We ran hybrid DFT (HSE06) on C on Al's site next to Zr on Al's site in alpha-Al2O3 in R-3c and found that its complex binding energy ((C(Al)-Zr(Al)) (q = +2) formed from C(Al) (q = +1) + Zr(Al) (q = +1), energy released on pairing) is 0.66 eV. When Mg substituting for Y (Mg(Y)) in YRbS2 in R-3m (in the growth that favours it most) is calculated with r2SCAN+rVV10 with HSE06 band edges, the E_f(q = +1, EF = E_VBM) is 1.03 eV, the E_f(q = 0, EF = E_VBM) is 1.38 eV and the E_f(q = -1, EF = E_VBM) is 2.05 eV. We ran DD-RSH-CAM on O vacancy in IrP3O9 in P-1 (site 2i at 0.33 0.88 0.07) (remark: further charges may be stable) and found that its acceptor ionization energy (0/−) is 5.17 eV, its transition level ε(0/−) measured down from the CBM is 2.21 eV, its transition level ε(−/2−) measured from the VBM is 7.13 eV and its transition level ε(−/2−) measured down from the CBM is 0.24 eV. We ran r2SCAN+rVV10 on the InAgTeS(110) surface in I2_12_12_1 (top layer Te, then AgIn, from the bulk band edges) and found that its CBM depth below vacuum is 4.85 eV. We ran DFT (r2SCAN) on the Sn3YLa12(001) surface in P4/mmm (top layer LaY, then 2 La) and found that its workfunction is 2.81 eV. When a Te-on-Zn antisite defect (Te(Zn)) in BeZnTe2 in Pmn2_1 (in the growth that favours it most) is calculated with r2SCAN+rVV10 with HSE06 band edges, the defect formation enthalpy with the Fermi energy at midgap is 2.10 eV. When the Nb2InO6(201) surface in C2/m (top layer O, then O and InNb2O2) is calculated with DFT (r2SCAN), the shift of the outer O atoms toward the vacuum, relative to the slab midplane is -0.06 angstrom. We ran DFT (r2SCAN) on the neutral vanadium vacancy (Vac(V)) in Ca2V2O9 in C2/c (V-rich) and found that its E_f (unrelaxed) is 17.22 eV and its net magnetic moment change Δμ is 1 Bohr magnetons. We ran r2SCAN with HSE06 band edges on N on O's site in Bi3Ga5O12 in Ia-3d (in the growth that favours it most) and found that its defect formation enthalpy with the Fermi energy at midgap is 2.25 eV. When the KVO2(SO4)·3H2O(100) surface in P2_1 (top layer O, then H, 2 O and S, from the bulk band edges) is calculated with hybrid DFT (HSE06), the valence band maximum below the vacuum level is 8.82 eV. When N substituting for S (N(S)) in AlZn2AgS4 in I-42m is calculated with r2SCAN with HSE06 band edges (remark: further charges may be stable), the acceptor ionization energy (0/−) is 0.85 eV and the transition level ε(0/−) measured down from the CBM is 2.24 eV. When the monoclinic Dy2O3(20-1) surface in C2/m (top layer O, then O and 2 Dy, from the bulk band edges) is calculated with DFT (r2SCAN) (remark: 4f levels left out), the valence band maximum below the vacuum level is 6.54 eV. We ran hybrid DFT (HSE06) on Cl substituting for O (Cl(O)) in cubic Y2O3 in Ia-3 and found that its transition level ε(+/0) measured from the VBM is 4.89 eV, its donor ionization energy (+/0) is 0.77 eV, its acceptor ionization energy (0/−) is 5.16 eV and its transition level ε(0/−) measured down from the CBM is 0.50 eV. We ran r2SCAN+U on a random substitutional alloy of Co0.5Mg0.5CrO4 in Cmcm and found that its enthalpy of formation is -1.90 eV per atom. When the GaRh2Nb2Sb(110) surface in I-42d (top layer GaRh2Nb2Sb, then GaRh2Nb2Sb) is calculated with DFT (r2SCAN), the shift of the outer Rh atoms toward the vacuum, relative to the slab midplane is -0.15 angstrom, the shift of the outer Nb atoms toward the vacuum, relative to the slab midplane is -0.10 angstrom, the shift of the outer Sb atoms toward the vacuum, relative to the slab midplane is 0.27 angstrom and the shift of the outer Ga atoms toward the vacuum, relative to the slab midplane is -0.19 angstrom. When the (0001) surface of rhombohedral SbI3 in R-3 (ending in 3 I over 2 Sb, from the bulk band edges) is calculated with r2SCAN+rVV10, the valence band maximum below the vacuum level is 6.16 eV.